DFT results

the intermediate in the aqueous cleavage of the Si-Cl bond of Si(OH)3-Cl by HF2⁻, 3 further explicit waters, etchant at 1 mol/L, associative path; at this point: adduct
functional: ωB97M-V/SMD//B3LYP-D4
Wiberg bond order (WBO) of the silicon–chlorine bond to the leaving group: 0.47
IAO partial charge of the central Si: 1.83 e
q_IAO(leaving Cl): -0.63 e
bond order (Wiberg) of the new Si–F linkage: 0.48

HfZrO4 (HZO) [Pc], gallium on the hafnium site (Ga_Hf), polar orthorhombic phase, Hf and Zr in alternate (001) planes, charge 0, spin 1/2, about C1 symmetry, nucleus: O with 1 Hf at 2.03 Å, 1 Ga at 2.05 Å and 1 Zr at 2.15 Å, 2.55 Å from the atom with the most spin
functional: PBEsol on HSE06 geometries
remark: a lower, rearranged state exists
¹⁷O hyperfine coupling (A_xx + A_yy + A_zz)/3: -10.1 MHz
anisotropic ¹⁷O hyperfine coupling constant b (A∥ = a + 2b): -22.0 MHz
¹⁷O NQCC: -1.92 MHz
spin-up minus spin-down electron count in the atom's Voronoi cell: 0.141 electrons

sinoite (disilicon dinitride oxide), carbon on the nitrogen site (C_N), charge-state-specific ground-state geometry
functional: r2SCAN
remark: not checked against measurements
relaxation volume for q = -1, E_F at the VBM: 7.8 Å³
trace of the relaxation volume tensor for q = -1, E_F at the CBM: -2.8 Å³
strain derivative of the defect formation energy, dE_f/dε, for biaxial tension in the (001) plane, q = -1, E_F at the VBM: -99 meV/%
∂E_form/∂ε for [100] uniaxial loading with free lateral relaxation, tensile strain positive, charge -1, Fermi energy at the VBM: -34 meV/%

Si (silicon) [Fd-3m], sheared along [11-2] on (111) with all other stress components relaxed to a constant 2 GPa hydrostatic tension, stress and strain in excess of their hydrostatic values
functional: HSE06 on r2SCAN geometries
remark: not checked against measurements
estimated ideal shear strength (ISS) at the peak strain from r2SCAN: 9.57 GPa

amorphous InGaZnO_x (In/Ga/Zn molar ratio 2/1/1), O atom (bonded to 2 In and 1 Ga; to 2 In, 1 Ga and 1 Zn without the defect; 2.84 Å from the defect) at an O vacancy holding one H (charge +1; as H on metal; the missing O was bonded to 2 In, 1 Ga and 1 Zn; nearest metals In at 2.1 Å, Zn at 2.2 Å, In at 2.2 Å, Ga at 2.5 Å and Zn at 3.0 Å)
functional: r2SCAN
remark: not checked against measurements; a learned potential made the glass; without the cell's charged background, about 0.2 eV higher per unit of positive charge; with the core hole its sign may differ
initial-state O 1s binding energy relative to the average for oxygen in the defect-free film: 0.11 eV
ΔE_B(O 1s, initial state) with respect to the same site in the defect-free cell: -0.03 eV

amorphous In-Ga-Zn oxide (In:Ga:Zn = 1:1:4), O atom (bonded to 1 In and 2 Zn; 2.93 Å from the defect) at an O vacancy holding two H (charge 0; as two H on metals; the missing O was bonded to 1 Ga and 2 Zn; nearest metals Zn at 1.8 Å, Zn at 1.9 Å, Ga at 2.4 Å, Zn at 3.3 Å and Ga at 3.3 Å)
functional: r2SCAN
remark: such values missed their lab check; a learned potential made the glass
electric quadrupole coupling constant C_Q of the O-17 nucleus: 4.36 MHz
EFG asymmetry parameter η: 0.82

unmodified TiN (100) surface, ordered monolayer of the phosphonic acid C10H6F17O3P (R-PO(OH)2 → RPO3H* + ½ H2, R = 1H,1H,2H,2H-perfluorodecyl), areal density 3.2 nm⁻², 2-molecule supercell
functional: rev-vdW-DF2
n(gauche) for the tail bonds: 0 per cell
mean number of adsorbate–substrate bonds: 2 per molecule
mean bond length between adsorbate O and surface Ti: 2.09 Å

ZrCp(NMe2)3 adsorbed on bare Rh(111), adsorbed as the whole molecule, 1.01 per square nanometre
functional: r2SCAN+rVV10
remark: this method missed its lab check
electronic adsorption energy ΔE_ads, exothermic negative: -3.80 eV

gas-phase ligand-exchange reaction WCl6 + BH3 → WHCl5 + BH2Cl
functional: ωB97M-V//ωB97X-D3(BJ) (ωB97X-V for some structures)
ratio of the Eckart tunneling-corrected to the uncorrected rate constant for the highest TS at 100 °C: 1
ratio of the Eckart tunneling-corrected to the uncorrected rate constant for the highest TS at 200 °C: 1
ratio of the Eckart tunneling-corrected to the uncorrected rate constant for the highest TS at 300 °C: 1
ratio of the Eckart tunneling-corrected to the uncorrected rate constant for the highest TS at 400 °C: 1

2-atom tungsten cluster supported on fluorinated α-Al2O3(0001) at a bridging fluorine coverage of 15.3 nm⁻², most stable configuration found, no reaction with the surface
functional: rev-vdW-DF2
remark: the same calculation in r2SCAN+rVV10 missed its lab check; the flat form isn't level
energy gain per atom on clustering of isolated adatoms (positive if clustering is favorable): 2.59 eV
ΔE for detaching one adatom to infinite separation on the surface: 5.18 eV
E_f/atom, referenced to the bulk metal: 5.99 eV
binding energy per atom relative to free atoms (positive = bound): 2.74 eV

CN adsorbed on the Si-terminated Mo5Si3(110) surface
functional: rev-vdW-DF2
q_ads (Bader): -0.79 e
work function change upon adsorption at one adsorbate per 1.01 nm²: 0.35 eV
highest harmonic vibrational frequency of the adsorbate: 1888 1/cm

β-silicon nitride, platinum on the silicon site (Pt_Si)
functional: r2SCAN with HSE06 band edges
remark: a charge may not be stable
zero-phonon line for hole capture in charge state -2: 3.40 eV
lattice relaxation energy for hole capture by the -2 charge state: 0.96 eV
⟨ħω⟩ (h⁺ capture, initial q = -2): 67 meV
S (Huang–Rhys, lower bound) for h⁺ capture at q = -2: 14.4
classical hole capture barrier (q = -2): 1.55 eV
PL FWHM (300 K, hole capture, initial charge -2): 0.64 eV